We ran DFT-r2SCAN on CaNiSb2 [P4/nmm] and found that its ρ is 6.07 g/cm^3. When Zr2InSb2 [P4/mbm] is calculated with DFT-r2SCAN (remark: elastically unstable), the ρ is 7.49 g/cm^3. When Mg4Pd2Zn3 [P-3m1, #164] is calculated with DFT-r2SCAN, the ρ is 5.77 g/cm^3. We ran DFT-r2SCAN on Cu2TaF8 [P-3m1, #164] (remark: elastically unstable) and found that its ρ is 5.28 g/cm^3. We ran DFT-r2SCAN on Bi(TeO3)F [P2_1/m, #11] and found that its ρ is 5.98 g/cm^3. We ran DFT-r2SCAN on Ti6Mn5Fe [Immm, #71] and found that its ρ is 6.22 g/cm^3. When CoRuRh4 [Pmmm, #47] is calculated with DFT-r2SCAN, the ρ is 11.9 g/cm^3. We ran r2SCAN+U on BiNiTeO6 [P-31c] and found that its ρ is 7.24 g/cm^3.